{"formula": "Ca6Cd2N", "sg": "Fm-3m", "case": "(111)-plane biaxial strain: +1%", "xc": "LDA (VWN)", "average DOS within approximately ±0.2 eV of the Fermi level [states/eV per atom]": 0.872}
{"formula": "SrNi2P2", "sg": "I4/mmm", "case": "+2.4% biaxial strain in the (110) plane", "xc": "r2SCAN meta-GGA", "average DOS within approximately ±0.2 eV of the Fermi level [states/eV per atom]": 0.614, "strain energy [meV/atom]": 6.312, "direction-averaged in-plane stress σ_ip (positive for tension) [GPa]": 2.538}
{"formula": "elemental silicon (Si)", "sg": "R-3m", "xc": "WC", "average DOS within approximately ±0.2 eV of the Fermi level [states/eV per atom]": 0.415}
{"formula": "Mo3RhPt2", "sg": "P3m1", "xc": "rMS-RPBEl", "average DOS within approximately ±0.2 eV of the Fermi level [states/eV per atom]": 0.946}
{"formula": "Ni3In2Se2", "sg": "R-3m", "case": "uniaxially strained by -1% along [1-100]", "xc": "DFT (PBEsol)", "average DOS within approximately ±0.2 eV of the Fermi level [states/eV per atom]": 0.529, "strain energy [meV/atom]": 0.473, "σ (uniaxial, tension positive) [GPa]": -0.881}
{"formula": "TiCu2", "sg": "Cmcm", "xc": "vdW-DF3-opt1", "average DOS within approximately ±0.2 eV of the Fermi level [states/eV per atom]": 0.566}
{"formula": "NbW7", "sg": "P4/mmm", "xc": "BEEF-vdW", "average DOS within approximately ±0.2 eV of the Fermi level [states/eV per atom]": 0.375}
{"formula": "Ti3Ni", "sg": "I4/mmm", "xc": "DFT (PBEsol)", "average DOS within approximately ±0.2 eV of the Fermi level [states/eV per atom]": 1.460}
{"formula": "Ru2NiAgAl6", "sg": "Amm2", "xc": "BEEF-vdW", "average DOS within approximately ±0.2 eV of the Fermi level [states/eV per atom]": 0.160}
{"formula": "CrIr3", "sg": "Pm-3m", "case": "uniaxially strained by +1.5% along [111]", "xc": "DFT (PBEsol)", "average DOS within approximately ±0.2 eV of the Fermi level [states/eV per atom]": 0.715, "Fermi velocity averaged over the Fermi surface [10⁵ m/s]": 5.756, "electron spin polarization in an energy window around E_F [%]": 40.72, "highest spin magnetic moment among all atomic sites [μB]": 1.634, "strain energy [meV/atom]": 6.157, "σ (uniaxial, tension positive) [GPa]": 9.763}
{"formula": "Sn2CdBi2", "sg": "I4/mmm", "xc": "r2SCAN meta-GGA", "average DOS within approximately ±0.2 eV of the Fermi level [states/eV per atom]": 0.518}
{"formula": "Ag2Zn3Al3", "sg": "R32", "xc": "r2SCAN+SOC", "remark": "doubtful", "average DOS within approximately ±0.2 eV of the Fermi level [states/eV per atom]": 0.173}